[r2SCAN on r2SCAN+rVV10 geometries] amorphous-phase Y₂Si₂O₇, one H2 molecule, at one cell's bottleneck, in a ring of 2 Y, 3 Si and 5 O atoms, centred 1.72 Å from the nearest atom of the undisturbed glass, closest contact H to O 2.18 Å (remark: not checked against measurements; a learned potential made the glass): E_TS − E_gas for permeation (TS: highest point of the easiest path through the glass, gas: free-gas reference state) = 1.23 eV, energy barrier for diffusion along the easiest path through the glass (highest point minus lowest-energy site) = 1.20 eV
[RPBE on r2SCAN geometries] Ta₂N (P3̄1m), Ga diffusion by exchange with a vacancy, substitutional on the Ta site, paired with V_Ta (remark: not checked against measurements; activation energies built on it missed their lab check): barrier to migration parallel to the (001) plane = 3.65 eV, upper bound on the barrier to 3D long-range migration, E_m = 3.86 eV, energy of the highest solute–vacancy exchange transition state above the lowest-energy solute–vacancy pair = 3.27 eV
[r2SCAN+rVV10] MgZnSe₂ (P4̄m2), Ga-for-Zn substitution, atomically ordered alloy (remark: this charge state isn't settled): d_min(Ga–Se), q = 0 = 2.60 Å, Ga dopant offset from the lattice site at q = 0 = 0.04 Å
[CCSD(T)//ωB97X-D3(BJ)] gas-phase dissociative electron attachment e⁻ + WCp2H2 → WCpH2⁻ + Cp (remark: not checked against measurements; some of this molecule's thresholds have a large triples correction): 0 K thermochemical limit for the reaction = 4.73 eV
[PBEsol] ZnInGaO4 (R3m), Pb on Zn's site, ordered model, charge +2 (remark: its small supercell probably lowers the symmetry): on-site IFC of Pb (softest axis) = 21.4 eV/Å², on-site force constant of Pb along the intermediate principal axis = 21.5 eV/Å², on-site force constant of Pb along the stiffest direction = 23.5 eV/Å²
[LC-ωPBE-D3(BJ)/SMD//B3LYP-D4] wet-etch acid hydrolysis of the Si-C bond of SiF₃-CH₂Cl by H₃O⁺ in water (cluster model of a low-κ film as made or after plasma), 3 extra explicit H2O, [etchant] = 1 M, associative pathway (remark: this method missed its lab check; the change with temperature is unreliable; probably too high, as the hydronium must stay beside the bond): log10 of the per-bond transition state theory rate in s⁻¹ at 80 °C in 1 M etchant = -15.3, log10 of the per-bond transition state theory rate in s⁻¹ at 160 °C in 1 M etchant = -12.0
[r2SCAN] GaAs:Mn (F-43m, N_Mn = 6.9×10²⁰ cm⁻³, 3.12% of Ga sites), periodic dopant array, charge state q = 0, cell fixed to the undoped r2SCAN lattice, local symmetry -43m, no SOC (remark: not checked against measurements): dopant-induced VB edge shift (host-core reference) = 0.084 eV, VBM spectral weight = 80 %, percentage contribution of manganese to the valence band maximum (VBM) = 8.2 %, spin splitting at the top of the valence band (E_minority − E_majority) = -0.316 eV, ΔE_C on doping (host-core aligned) = 0.067 eV, remaining spectral weight at the bottom of the conduction band = 92 %
[r2SCAN+rVV10] ferroelectric orthorhombic (Pca2_1) HfO₂(001) sandwiched between short-circuited Si-terminated MoSi₂(001) electrodes, 8 cation planes thick, tetragonal MoSi2 strained to fit the film, abrupt single-domain model, polarization counted from cubic fluorite, polarized from bottom to top, with one O moved from the film's outermost layer into the electrode at the top interface, one per 52 Å², neutral cell (remark: this method missed its lab check): energy with that O displaced into the electrode, relative to leaving it in place = 4.77 eV
[ωB97M-V/SMD//B3LYP-D4] second transition state in the aqueous cleavage of the Si-B bond of SiH2(OH)-BH3⁻ (a cluster model of boron-doped silicon) by water (helped by NH3), 3 further explicit waters, etchant at 1 mol/L, direct path with no adduct; at this point: Si-O forms, Si-B breaks and 2 H transfers: Si–B(leaving group) Wiberg bond index = 0.20, IAO charge on the central Si atom = 1.24 e, intrinsic atomic orbital (IAO) charge of the departing boron = -0.35 e, Wiberg index of the developing Si···O bond = 0.14
[optB88-vdW//rev-vdW-DF2] the reaction CH3CH2I* → C2H5* + I* on Rh(111) precovered with 1.3 hfac per nm², 1.57 nm² cell, hfac: hexafluoroacetylacetonate (remark: the same calculation in rev-vdW-DF2 missed its lab check on clean surfaces' barriers; the clean surface's cell may differ in width; further bonds break past the saddle): transition-state energy relative to that on the clean surface, both referenced to the gas phase = -0.42 eV
[rev-vdW-DF2] subsurface O_i at the N-terminated ε-TaN(101̄1) surface, least tightly bound of 4 adsorbed O per cell (4.8 per nm²), incorporated at its most favorable site up to 2.15 Å into the slab, with the others kept on the surface (remark: metastable, as a structure with another adatom moved lies lower): wavenumber ν̃ of the lowest of three localised oxygen vibrations in a static lattice = 666 cm-1, median of the three oxygen vibration frequencies in the rigid-lattice approximation = 673 cm-1, frozen-host frequency of the hardest of the three vibrational modes of the oxygen atom = 693 cm-1
[LAK on r2SCAN geometries] amorphous Ga-Zn-O with Ga:Zn = 2:1, O atom (bonded to 2 Ga and 1 Zn; 3.68 Å from the defect) at interstitial H (charge -1; as a hydroxyl; nearest metals Ga at 2.5 Å, Zn at 2.6 Å, Ga at 2.7 Å, Zn at 2.7 Å and Zn at 2.9 Å) (remark: such values missed their lab check; a learned potential made the glass; metals trap two of the electrons; includes a lasting rearrangement of the glass; the sign means little, as η is near 1): ¹⁷O quadrupolar coupling constant C_Q = 3.22 MHz
[transition-state theory on r2SCAN+rVV10] amorphous-phase WO₃, reaction W-O + H2O → W-OH + H-O of one molecule with one W-O bond, typical W–O site, d = 1.69 Å, attacked W coordinated by 5 O, leaving O coordinated by 1 W (remark: not checked against measurements; a learned potential made the glass; its cells are open ones, with large voids; the attacked bond doesn't fully break; no tunnelling or back reaction): common logarithm of the preexponential factor A in s⁻¹ (T = 25 °C, zero-point contribution included) = 14.8, common logarithm of the preexponential factor A in s⁻¹ (T = 400 °C, zero-point contribution included) = 13.7, common logarithm of the preexponential factor A in s⁻¹ (T = 900 °C, zero-point contribution included) = 13.4
[LAK on r2SCAN geometries] amorphous 1:4:1 indium-gallium-zinc oxide, Ga atom (bonded to 5 O; 3.53 Å from the defect) at an O vacancy holding one H (charge -1; as H on metal; the missing O was bonded to 3 Ga and 1 Zn; nearest metals Ga at 1.5 Å, Ga at 1.8 Å, Zn at 2.2 Å, Ga at 2.4 Å and Zn at 3.4 Å) (remark: such values missed their lab check; a learned potential made the glass; it may ionize in a larger cell; metals trap two of the electrons, and in HSE06 such forms are almost never as stable as charge +1): nuclear quadrupole coupling constant C_Q of ⁷¹Ga = 12.8 MHz
[ωB97M-V/SMD//B3LYP-D4] the aqueous cleavage of the Ge-Ge bond of Ge(GeH3)(OH)F-GeH3 (a cluster model of germanium) by OH⁻, 3 further explicit waters, etchant at 1 mol/L, associative path (remark: this method missed its lab check; the change with temperature is unreliable; ωB97M-V's barriers for Ge and SiGe are far above those from measured etch rates): effective activation Gibbs energy at 80 °C (maximum rise above the lowest preceding minimum, reactants included) = 80.3 kJ/mol, log10 of the per-bond transition state theory rate in s⁻¹ at 80 °C in 1 M etchant = 1.0
[PBEsol on r2SCAN geometries] amorphous Ti₄₇N₃₃O₂₀ with one added Au atom, inserted into the largest voids, then relaxed, average over sites (remark: the same calculation in r2SCAN missed its lab check; a learned potential made the glass; other atoms move most in some hops; single hops understate the barrier to diffusion): E_m of the easiest single hop = 1.47 eV, E_sol at the saddle point of the easiest hop, referenced to bulk Au = 3.02 eV